Calculated properties

| formula | symmetry | theory | volume per atom [Å3/atom] |
|---|---|---|---|
| LaEuFe2O6 | Pmn21, #31 | hybrid DFT (HSE06) | 11.8 |
| BaAlSiH | Pmn21, #31 | r²SCANh | 21.1 |
| KMnO2 | Pnma, #62 | r²SCAN+U+rVV10 | 13.2 |
| LiVF3 | Fdd2 | r²SCAN+rVV10 | 10.9 |